{"formula": "Ba₃PtAl₁₀O₂₀", "sg": "C2/m, monoclinic", "xc": "r2SCAN", "wavenumber of the most intense Raman band [cm⁻¹]": 682, "% of total integrated Raman intensity in the dominant peak": 26, "Raman efficiency (strongest line) [×10⁻⁹ per cm per sr]": 70, "total Raman scattering efficiency [×10⁻⁹ per cm per sr]": 270, "average electronic dielectric constant": 3.19}
{"formula": "Li₁₀N₃Br", "sg": "P6̄m2, hexagonal", "xc": "r2SCAN", "wavenumber of the most intense Raman band [cm⁻¹]": 549, "% of total integrated Raman intensity in the dominant peak": 42, "Raman efficiency (strongest line) [×10⁻⁹ per cm per sr]": 180, "total Raman scattering efficiency [×10⁻⁹ per cm per sr]": 420, "average electronic dielectric constant": 4.48}
{"formula": "Cu₂B₂Se₃S", "sg": "C2, monoclinic", "xc": "r2SCAN", "wavenumber of the most intense Raman band [cm⁻¹]": 330, "% of total integrated Raman intensity in the dominant peak": 14, "Raman efficiency (strongest line) [×10⁻⁹ per cm per sr]": 560, "total Raman scattering efficiency [×10⁻⁹ per cm per sr]": 3900, "average electronic dielectric constant": 8.61}
{"formula": "Ga₄As₃P", "sg": "P4̄3m, cubic", "xc": "r2SCAN", "wavenumber of the most intense Raman band [cm⁻¹]": 264, "% of total integrated Raman intensity in the dominant peak": 59, "Raman efficiency (strongest line) [×10⁻⁹ per cm per sr]": 2000, "total Raman scattering efficiency [×10⁻⁹ per cm per sr]": 3400, "average electronic dielectric constant": 10.92, "measured": "GaP0.25As0.75 (alloy, F-43m): electronic permittivity = 10.291 (single crystal, 300 K, infrared optical measurement)"}